Computed values

InP/InAs0.625P0.375 on GaAs0.375Sb0.625(001) | HSE06+SOC | conduction-band edge of InAs0.625P0.375 above that of InP: -0.289 eV | valence-band edge of InP above that of InAs0.625P0.375: -0.314 eV | calculated energy gap of InP: 1.29 eV | calculated energy gap of InAs0.625P0.375: 0.688 eV
Ga0.875In0.125Sb/Al0.25Ga0.75As0.1875Sb0.8125 (substrate: GaSb(001)) | HSE06+SOC | conduction-band edge of Al0.25Ga0.75As0.1875Sb0.8125 above that of Ga0.875In0.125Sb: 0.0678 eV | valence-band edge of Ga0.875In0.125Sb above that of Al0.25Ga0.75As0.1875Sb0.8125: 0.202 eV | calculated energy gap of Ga0.875In0.125Sb: 0.453 eV | calculated energy gap of Al0.25Ga0.75As0.1875Sb0.8125: 0.723 eV
Ga0.6875Al0.3125N/Ga0.875Al0.125N (substrate: ZnO(0001)) | HSE06+SOC | conduction-band edge of Ga0.875Al0.125N above that of Ga0.6875Al0.3125N: -0.204 eV | calculated energy gap of Ga0.6875Al0.3125N: 3.55 eV | calculated energy gap of Ga0.875Al0.125N: 3.25 eV
Ge/Ge0.46875Si0.53125 (substrate: Ge(001)) | HSE06+SOC | conduction-band edge of Ge0.46875Si0.53125 above that of Ge: -0.373 eV | valence-band edge of Ge above that of Ge0.46875Si0.53125: 0.304 eV | calculated energy gap of Ge: 0.716 eV | calculated energy gap of Ge0.46875Si0.53125: 0.646 eV
GaP0.125As0.875/AlP0.3125As0.6875 (substrate: AlP0.3125As0.6875(110)) | HSE06+SOC | conduction-band edge of AlP0.3125As0.6875 above that of GaP0.125As0.875: -0.177 eV | valence-band edge of GaP0.125As0.875 above that of AlP0.3125As0.6875: 0.691 eV | calculated energy gap of GaP0.125As0.875: 1.50 eV | calculated energy gap of AlP0.3125As0.6875: 2.01 eV
Mg0.5625Hg0.4375S/GaAs (substrate: Ge(110)) | HSE06+SOC (remark: this method failed a lab check: barrier for electrons) | conduction-band edge of GaAs above that of Mg0.5625Hg0.4375S: 0.478 eV
GaP0.125As0.875/Ge0.875Si0.125 (substrate: GaAs0.25P0.75(110)) | HSE06+SOC (remark: this method failed a lab check: barrier for electrons) | conduction-band edge of Ge0.875Si0.125 above that of GaP0.125As0.875: -0.361 eV
Hg0.25Mg0.75Te/Hg0.125Mg0.875Te on Hg0.25Mg0.75Te(001) | HSE06+SOC | conduction-band edge of Hg0.125Mg0.875Te above that of Hg0.25Mg0.75Te: 0.518 eV | valence-band edge of Hg0.25Mg0.75Te above that of Hg0.125Mg0.875Te: 0.141 eV | calculated energy gap of Hg0.25Mg0.75Te: 1.84 eV | calculated energy gap of Hg0.125Mg0.875Te: 2.50 eV
Cd0.5Zn0.5Se/Cd0.625Mg0.375S0.8125Se0.1875 (substrate: InP(001)) | HSE06+SOC | conduction-band edge of Cd0.625Mg0.375S0.8125Se0.1875 above that of Cd0.5Zn0.5Se: 0.179 eV | valence-band edge of Cd0.5Zn0.5Se above that of Cd0.625Mg0.375S0.8125Se0.1875: 0.657 eV | calculated energy gap of Cd0.5Zn0.5Se: 1.75 eV | calculated energy gap of Cd0.625Mg0.375S0.8125Se0.1875: 2.59 eV
La0.5Y0.5Al0.75Sc0.25O3/KTaO3 on SrTiO3(001) | a dielectric-dependent hybrid+SOC (remark: this method failed a lab check: barrier for electrons) | conduction-band edge of KTaO3 above that of La0.5Y0.5Al0.75Sc0.25O3: -3.10 eV
In0.625Al0.375P/In0.875Al0.125As on InP(110) | HSE06+SOC | conduction-band edge of In0.875Al0.125As above that of In0.625Al0.375P: -0.535 eV | valence-band edge of In0.625Al0.375P above that of In0.875Al0.125As: -0.612 eV | calculated energy gap of In0.625Al0.375P: 1.77 eV | calculated energy gap of In0.875Al0.125As: 0.625 eV
Ga0.5In0.5P/Ga0.625In0.375As (substrate: GaAs(001)) | HSE06+SOC | conduction-band edge of Ga0.625In0.375As above that of Ga0.5In0.5P: -0.502 eV | valence-band edge of Ga0.5In0.5P above that of Ga0.625In0.375As: -0.615 eV | calculated energy gap of Ga0.5In0.5P: 1.94 eV | calculated energy gap of Ga0.625In0.375As: 0.823 eV
GaAs/GaP on GaAs0.5P0.5(001) | HSE06+SOC | conduction-band edge of GaP above that of GaAs: -0.00180 eV | valence-band edge of GaAs above that of GaP: 0.504 eV | calculated energy gap of GaAs: 1.41 eV | calculated energy gap of GaP: 1.91 eV
β-Ga1.75Al0.25O3/β-AlGaO3 (substrate: β-AlGaO3(001)) | a dielectric-dependent hybrid+SOC | conduction-band edge of β-AlGaO3 above that of β-Ga1.75Al0.25O3: 0.786 eV | calculated energy gap of β-Ga1.75Al0.25O3: 5.45 eV | calculated energy gap of β-AlGaO3: 6.35 eV
Al0.125Ga0.875As0.4375P0.5625/In0.1875Al0.125Ga0.6875As (substrate: GaAs(001)) | HSE06+SOC | conduction-band edge of In0.1875Al0.125Ga0.6875As above that of Al0.125Ga0.875As0.4375P0.5625: -0.274 eV | valence-band edge of Al0.125Ga0.875As0.4375P0.5625 above that of In0.1875Al0.125Ga0.6875As: -0.246 eV | calculated energy gap of Al0.125Ga0.875As0.4375P0.5625: 1.75 eV | calculated energy gap of In0.1875Al0.125Ga0.6875As: 1.23 eV
In0.4375Al0.25Ga0.3125As0.875P0.125/In0.875Al0.125P on GaAs(110) | HSE06+SOC | conduction-band edge of In0.875Al0.125P above that of In0.4375Al0.25Ga0.3125As0.875P0.125: 0.0427 eV | valence-band edge of In0.4375Al0.25Ga0.3125As0.875P0.125 above that of In0.875Al0.125P: 0.327 eV | calculated energy gap of In0.4375Al0.25Ga0.3125As0.875P0.125: 1.32 eV | calculated energy gap of In0.875Al0.125P: 1.69 eV